DFT results

Ni8Ge3Si5 (space group Pm, #6), (001) in-plane biaxial strain of -0.75% / PET-OMat-S (machine-learned potential) / ΔE vs. the undeformed cell: 0.999 meV atom⁻¹ / ⟨σ∥⟩ (tension positive): -1.681 GPa
CrCTe (space group Pmn21, #31), (010) in-plane biaxial strain of -1% / DFT (PBE) / volume per atom: 15.3 Å3/atom
MnCoPd3Cu3 (space group Pmm2, #25) / DFT (PBE) / spin polarization near the Fermi level: -63.55 % / largest local spin magnetic moment μ_spin: 3.918 μB
Al2NP (space group P3m1, #156), (0001) in-plane biaxial strain of +1.2% / DFT (PBEsol) / lowest ω_opt(Γ) (< 0 if imaginary): 146.0 cm⁻¹